{"compound": "InTe₂", "space_group": "P3̄m1, #164", "system": "-1% biaxial strain in the (10-10) plane", "method": "PBEsol", "density of electronic states g(E) within roughly 0.2 eV on either side of the Fermi level [states/eV per atom]": 0.530, "Fermi velocity averaged over the Fermi surface [10⁵ m/s]": 8.208, "strain energy [meV atom⁻¹]": 1.275, "average in-plane stress (tensile positive) [GPa]": -0.698}
{"compound": "AuPt₅", "space_group": "P4/mmm, #123", "method": "vdW-DF-cx", "V/N [Å3/atom]": 15.5}
{"compound": "Mg5PdIn2", "space_group": "I4/mmm", "system": "+0.5% biaxial strain in the (001) plane", "method": "PBEsol", "strain energy [meV atom⁻¹]": 0.266, "average in-plane stress (tensile positive) [GPa]": 0.497}
{"compound": "thortveitite-type scandium pyrogermanate", "system": "at 3 GPa", "method": "HSE06+BSE", "binding energy of the first direct exciton [eV]": 0.971, "lowest bright exciton energy [eV]": 5.596, "E_onset (α = 10 μm⁻¹) [eV]": 5.654, "reflectivity at 589 nm [%]": 11.09, "index of refraction at 589 nm": 1.999, "expt.": "Sc2Ge2O7 (C2/m) at ambient pressure: refractive index 1.847"}
{"compound": "A15 trivanadium silicide", "space_group": "Pm3̄n, #223", "method": "PBEsol", "density of electronic states g(E) within roughly 0.2 eV on either side of the Fermi level [states/eV per atom]": 1.520}
{"compound": "CdLa₂Si₂", "space_group": "C2/m, #12", "method": "vdW-DF-cx", "remark": "doubtful: it includes the strain energy of another functional's geometry", "formation energy [eV/atom]": -0.58}
{"compound": "ZnMg₂CdS₄", "space_group": "P3m1, #156", "system": "P3m1 order with 20% unlike pairs", "method": "HSE06", "calculated bandgap [eV]": 3.04}
{"compound": "LiNbO3-type zinc metagermanate", "method": "SevenNet-l3i5 (machine-learned potential)", "V/N [Å3/atom]": 10.0}
{"compound": "CrKRb₂I₆", "space_group": "P3̄m1, #164", "method": "r2SCAN", "formation energy [eV/atom]": -1.40}
{"compound": "Ti₅N₄", "space_group": "I4/m, #87", "method": "PBEsol", "formation energy [eV/atom]": -1.84}
{"compound": "WAg", "space_group": "Pm-3m", "system": "at 9 GPa", "method": "PBEsol+SOC", "density of electronic states g(E) within roughly 0.2 eV on either side of the Fermi level [states/eV per atom]": 1.171, "Fermi velocity averaged over the Fermi surface [10⁵ m/s]": 3.614}
{"compound": "Ag₁₄RhCo", "space_group": "Cmmm, #65", "method": "r2SCAN", "remark": "doubtful: it includes the strain energy of another functional's geometry", "formation energy [eV/atom]": 0.12}
{"compound": "AlPt₄CoRu₂", "space_group": "P4/mmm, #123", "method": "HISS", "remark": "not the ground state", "calculated bandgap [eV]": 0.00}
{"compound": "C₃H₂₀Cl₂N₂O₅Pt", "space_group": "P1̄, #2", "system": "at 1 GPa", "method": "r²SCAN+D3(BJ)", "wavenumber of the lowest-lying optical phonon at the Brillouin zone centre (negative if imaginary) [cm^-1]": -122.4}
{"compound": "KPN₂", "space_group": "Fd3̄m, #227", "method": "HSE06", "calculated bandgap [eV]": 3.89}
{"compound": "CuAu-I ordered GaInAs₂", "method": "r2SCAN", "elastic tensor component C33 [GPa]": 100.6, "elastic tensor component C44 [GPa]": 46.85, "Poisson's ratio νH in the Hill approximation": 0.262, "theoretical Vickers hardness (Hv, empirical model) [GPa]": 5.521, "longitudinal acoustic velocity (polycrystalline average) [km s⁻¹]": 4.568, "transverse elastic wave velocity in the polycrystal [km s⁻¹]": 2.594}